Computed values

We ran rev-vdW-DF2 on C2H6(a) → C2H5(a) + H(a) on the Ru(0001) facet (remark: this method missed its lab check) and found that its transition-state energy relative to the adsorbed reactant is 0.60 eV and its apparent activation barrier, referenced to the gas-phase reactant is 0.33 eV.